fluorite-type PtAl2 (Fm-3m), r2SCAN structure / LAK + Boltzmann transport with a constant mean free path (remark: not checked against measurements) / Δρ_⊥/ρ_0 (orbital, averaged over three axes, Bλ = 100 T·nm): 0.35 % / Δρ_⊥/ρ_0 (orbital, averaged over three axes, Bλ = 1000 T·nm): 14 % / longitudinal orbital magnetoresistance Δρ/ρ at Bℓ = 100 T nm, averaged over three axes: 0.32 % / longitudinal orbital magnetoresistance Δρ/ρ at Bℓ = 1000 T nm, averaged over three axes: 9.6 %
CH₂ on the bare RuAl(110) surface, molecular adsorption, coverage 1.00 nm⁻² / r2SCAN+rVV10 (remark: this method missed its lab check) / E_ads (negative for stable adsorption): -4.38 eV
single Ru adatom on free-standing monolayer h-BN with an H-terminated six-atom ring vacancy (6 rim atoms, one H each), where the adatom comes to rest / r2SCAN+rVV10 (remark: the atom pulls one of the sheet's from its place) / net Bader charge of Ru: 0.16 e / Hirshfeld spin population of Ru, N↑ − N↓: 0.00 μ_B / total magnetization: 0 μ_B / shortest Ru–H interatomic distance: 1.57 Å / shortest Ru–B interatomic distance: 2.03 Å / shortest Ru–N interatomic distance: 2.15 Å
amorphous In-Ga-Zn oxide (In:Ga:Zn = 2:1:1), In atom (bonded to 6 O at 2.07 to 2.40 Å), defect-free, quenched sample 1 / DFT-r2SCAN (remark: such values missed their lab check, which had only other elements; a learned potential made the glass) / ¹¹⁵In C_Q: 262 MHz / EFG asymmetry parameter η: 0.77
zircon (ZrSiO₄), H replacing O, atoms exchanged with reservoirs of the pure elements / rev-vdW-DF2 with HSE06 band edges (remark: not checked against measurements) / midgap formation energy: 4.54 eV / most stable charge state with the Fermi level at midgap: 1 e
a 4-atom Sb cluster on monolayer MoS2, unreacted with the surface / HSE06+D3(BJ)//r2SCAN+rVV10 (remark: the same calculation in r2SCAN+rVV10 missed its lab check) / energy of the heaped or upright form less the flat-lying form: -1.55 eV
amorphous In-Ga-Zn-O (In:Ga:Zn = 10:1:1), O atom (bonded to 4 In; 3.68 Å from the defect) at an O vacancy holding one H (charge +1; as H on metal; the missing O was bonded to 4 In; nearest metals In at 2.2 Å, In at 2.2 Å, In at 2.3 Å, In at 2.3 Å and In at 3.4 Å) / LAK on r2SCAN geometries (remark: such values missed their lab check; a learned potential made the glass) / ¹⁷O quadrupole coupling constant (C_Q): 2.59 MHz
amorphous Al2O3 with 7.2 OH per nm², reaction O-H* + MoO2Cl2 → O-MoO2Cl* + HCl at a full inhibitor layer of 1,2-ethanedithiol (bound by ethanedithiol + OH* → C2H5S2* + H2O; 2.7 per nm²), 1.11 nm² cell, gas at 10 Pa / transition-state theory on rev-vdW-DF2//r2SCAN+rVV10 (remark: not checked against measurements; one patch of a glass that a learned potential made; the slab has a lower form; with estimated vibrations) / log10 of the net rate per site in s⁻¹ at 250 °C, ignoring competing reactions: -7.6 / log10 of the net rate per site in s⁻¹ at 400 °C, ignoring competing reactions: -6.3 / log10 of the net rate per site in s⁻¹ at 550 °C, ignoring competing reactions: -5.4
one Pd atom on free-standing monolayer 1T-TiS2 with two S vacancies, one in each face and as close as they can be / r2SCAN+rVV10 (remark: not checked against measurements; the empty opening is metastable; assumes that the spin changes freely) / trans-sheet penetration energy barrier measured from the deepest adsorption or binding site: 0.58 eV
amorphous InGaZnO₄ cooled from the melt at 270 K/ps, Zn atom (bonded to 4 O; 3.85 Å from the defect) at an O vacancy (charge +2; the missing O was bonded to 1 In and 2 Zn; nearest metals Zn at 2.6 Å, Zn at 2.7 Å, In at 3.1 Å, Zn at 3.5 Å and Ga at 3.6 Å) / LAK on r2SCAN geometries (remark: such values missed their lab check; a learned potential made the glass; includes a lasting rearrangement of the glass) / nuclear quadrupole coupling constant C_Q of ⁶⁷Zn: 24.6 MHz
substitutional O on the P site in freestanding single-layer black phosphorus / rev-vdW-DF2 (remark: not checked against measurements) / formation energy when neutral (from O2 gas and black P): -0.89 eV / formation energy when neutral (with P from the monolayer itself and the rest from the elements): -0.79 eV
pair of neutral Kr and Hg atoms in vacuum, Φ = V/V_C, with V_C the bare-nucleus Coulomb repulsion, lowest electronic state found / scalar-relativistic r2SCAN (remark: not checked against measurements) / screening function at r = 1.4 Å: 0.00164 / screening function at r = 1.5 Å: 0.00121 / screening function at r = 1.6 Å: 0.000897 / screening function at r = 1.8 Å: 0.000503 / screening function at r = 2 Å: 0.000290 / screening function at r = 2.2 Å: 0.000169
pair of neutral Rh and Ag atoms in vacuum, lowest state found, head-on (180° c.m. scattering), c.m. energies / scalar-relativistic ωB97M-V (remark: not checked against measurements) / closest-approach distance at 1000 eV: 0.699 Å / closest-approach distance at 3000 eV: 0.502 Å
monoclinic HfO₂, Mg replacing Hf, net magnetization 2 μB (q = +2), 1 μB (q = +1) / HISS (remark: the same atoms are lower as another defect; such values missed their lab check) / effective phonon energy at charge +2, +2/+1 configuration coordinate: 27 meV / E_rel (q = +1, from the q = +2 geometry): 1.47 eV / Huang–Rhys S of the final charge state +1 after a vertical transition at the geometry of charge state +2: 45 / effective phonon energy at charge +1, +2/+1 configuration coordinate: 29 meV / 0 K emission peak width (FWHM) for capture of a CBM electron by the +2 charge state: 0.55 eV
gas-phase dissociative electron attachment e⁻ + CH3CF=CH2 → CH3CFCH⁻ (as loosely held pieces) + H, parent molecule: 2-fluoropropene / CCSD(T)//ωB97X-D3(BJ) (remark: not checked against measurements) / minimum energy thermochemically required for the reaction at 0 K: 2.82 eV
the reaction RuF5* + Al* → RuF4* + AlF* on Ru(0001) / r2SCAN+rVV10//rev-vdW-DF2 (remark: this method puts whole depositions too far uphill) / reaction energy for separately adsorbed reactants and products: -2.01 eV
decomposition of adsorbed CCO to adsorbed CO and adsorbed atomic carbon on the Ir(111) surface / rev-vdW-DF2 / d(C–C) at the saddle point for the bond being cleaved: 1.85 Å / modulus of the imaginary harmonic frequency of the transition structure on a rigid slab: 449 cm⁻¹ / total net Bader charge of the adsorbed species in the TS geometry: -0.48 e / zero-point energy correction to the forward activation energy: -0.06 eV
gas-phase ion-pair formation e⁻ + GeH3(NEt2) → GeH3⁻ + NEt2⁺ (rearranged) + e⁻ / r2SCAN-D4//ωB97X-D3(BJ) (remark: not checked against measurements) / minimum energy thermochemically required for the reaction at 0 K: 6.34 eV
near-interfacial V_O defect with one H atom added, a-Al₂O₃ on a-InGaZnO₄, 2.0 Å deep in a-Al₂O₃, measured from interface 1 / DFT-r2SCAN (remark: one site in one model; one charge is only metastable; the passivant doesn't stay bonded at the defect; includes a wider rearrangement of the stack; its depth differs with its charge; the same calculation in HSE06 missed its lab check) / trap energy E_T − E_V for the +3/+2 transition, with respect to the a-InGaZnO₄ valence band: 3.84 eV / trap energy E_T − E_V for the +3/+1 transition, with respect to the a-InGaZnO₄ valence band: 2.33 eV
clean, stepped (001) surface of silicon (2×1, SB steps, rebonded edge), reaction GeH2(g) → GeH2* (addition to dangling bonds; the Ge atom bridges the two sites) at the two atoms of the upper terrace's last dimer (bare Si and bare Si), 4.73 nm² surface cell / r2SCAN+rVV10 (remark: other bonds change too; the product isn't quite the equation's; the steps were kept buckled, though a level form with spins is lower in some methods) / ZPE correction to the reaction energy, separated reactants → product: 0.12 eV
single-atom N adsorbate on the Rh(211) facet / rev-vdW-DF2 (remark: this method missed its lab check) / formation energy with NH₃(g) and H₂(g) as reference states: 0.19 eV
HNMe2 adsorbed on bare cubic TaN(100), distorted, coverage 0.65 per nm², intact / r2SCAN+rVV10 (remark: this method missed its lab check; the thin slab distorts; the surface is metastable, as it has a lower form) / E_ads (negative for stable adsorption): -1.60 eV
adsorbed NF₃ on 4H-SiC(0001):OH with every surface Si site bearing one OH, molecular adsorption, coverage 1.02 nm⁻² / r2SCAN+rVV10 (remark: not checked against measurements; an idealized termination) / E_ads (negative for stable adsorption): -0.22 eV
Lu-doped wurtzite AlN with Lu on 8.33% of cation sites, (0001)-oriented film at -3% epitaxial strain, biaxial, one Al₄₄Lu₄N₄₈ special quasirandom structure, uniform switching through the hexagonal layered (h-BN-type) phase / r2SCAN+rVV10 / average anion displacement relative to the cations: 1.282 Å / average effective charge carried by an anion during switching: -2.90 e